DFT results

r²SCAN+rVV10 gives a 6-atom Au cluster on bare TiN(111), ending in Ti (unreacted with the surface) (remark: this method missed its lab check; a larger cell may hold a lower, longer shape; the program warned about an electronic state; the slab's magnetism may be an artefact) an energy of the heaped or upright form less the flat-lying form of 1.26 eV.